DFT results

| formula | symmetry | case | theory | remark | substitution energy [eV] |
|---|---|---|---|---|---|
| Mg2Si (magnesium silicide) | P-62m, no. 189 | Al incorporated on the Si sublattice (Al_Si) (site 2 of 2), 1 of 18 replaced | hybrid DFT (HSE06) | - | 0.6 |
| Mg4Y5Ag | P4/mmm, no. 123 | Hf incorporated on the Y sublattice (Hf_Y) (site 3 of 3), 1 of 20 replaced | r2SCAN+SOC | doubtful: it includes the strain energy of another functional's geometry | 1.2 |
| TiSi2C3 | Cm, no. 8 | Bi incorporated on the Si sublattice (Bi_Si) (site 1 of 4), 1 of 16 replaced | r2SCAN+D3(BJ) | - | 4.7 |
| ordered Sn0.1875Ge0.4375Si0.375 | Cm, no. 8 | Al incorporated on the Ge sublattice (Al_Ge) (site 2 of 7), 1 of 14 replaced | MACE-MPA-0 (machine-learned potential) | - | 0.4 |
| ScPt2Si2 | P4/nmm | Sb substituting for Si (4-fold site), 1 in 16 | DFT-PBEsol | - | 1.6 |
| YIn7 | Fm-3m, no. 225 | Tl incorporated on the In sublattice (Tl_In) (next to 10 In and 2 Y), 1 of 28 replaced | DFT (LDA) | doubtful: it includes the strain energy of another functional's geometry | 0.2 |
| α-quartz GeO2 | P3121 | Cd substituting for Ge, 1 in 9 | hybrid DFT (HSE06) | doubtful: it includes the strain energy of another functional's geometry | 7.4 |
| CaTaAs2 | R-3m, no. 166 | Ba incorporated on the Ca sublattice (Ba_Ca), 1 of 7 replaced | PET-OMat-S (machine-learned potential) | - | 0.8 |
| Ba3W2O9 | R-3c, no. 167 | Se incorporated on the W sublattice (Se_W), 1 of 4 replaced | DFT (LDA) | doubtful: it includes the strain energy of another functional's geometry | 6.2 |
| L12 TiPt3 | Pm-3m | Lu substituting for Ti, 1 in 8 | DFT-PBEsol | - | -1.0 |
| Ruddlesden-Popper K3Ni2F7 | - | Cs incorporated on the K sublattice (Cs_K) (9-fold site), 1 of 6 replaced | DFT (r2SCAN) | not the ground state | 0.5 |
| ilmenite magnesium metatitanate | - | Na incorporated on the Mg sublattice (Na_Mg), 1 of 8 replaced | DFT-PBEsol | - | 4.4 |
| RhIn5 | Pmma, no. 51 | Tl incorporated on the In sublattice (Tl_In) (site 2 of 4), 1 of 20 replaced | PET-OMat-S (machine-learned potential) | - | 0.1 |
| PdBiS | P213, no. 198 | I incorporated on the S sublattice (I_S), 1 of 8 replaced | hybrid DFT (HSE06) | - | 0.7 |
| MoCo3Si5 | I-4m2, no. 119 | Ru incorporated on the Co sublattice (Ru_Co) (next to 8 Si), 1 of 12 replaced | DFT (r2SCAN) | - | 0.5 |
| Cd2GeAs4 | Pnma, no. 62 | Pb incorporated on the Cd sublattice (Pb_Cd), 1 of 8 replaced | DFT-PBEsol | - | 0.7 |